Calculated properties

LiCd2InS4 (Pmn21) | r2SCAN | G: 17 GPa | tensile modulus: 46 GPa